DFT results

crystal  case  theory  average length of the stretching bonds [Å]
α-cristobalite SiO2(101) with 4.9 single silanols per nm²  band of the Si-O stretch of OH bonded to Si (mixed with the motion of the slab's own bonds; the higher in wavenumber of 2 such; 2 modes per cell) at the reacting site before the step O-HfCl3* + N2H4 → O-HfCl2(NHNH2)* + HCl (earlier: HfCl4 binds at O-H and loses Cl as HCl), 1.6 nm² cell  rev-vdW-DF2  1.629